| crystal | symmetry | system | theory | ionization potential (IP) [eV] |
|---|---|---|---|---|
| Ba2Zn2PAsO(010) | Cm | film thickness 10.1 Å | r2SCAN meta-GGA | 3.9 |
| MgZn3Se3Te | R3m | (11-20) surface, 8.2 Å film | DFT (PBEsol) | 5.6 |
| MgPbS2 (magnesium lead sulfide) | C2/m | (100) surface, film thickness 22.5 Å | r2SCAN+rVV10 | 4.6 |
| BaScAuTe3 (barium scandium gold telluride) | Cmcm | (110) surface, film thickness 8.3 Å | r2SCAN meta-GGA | 4.4 |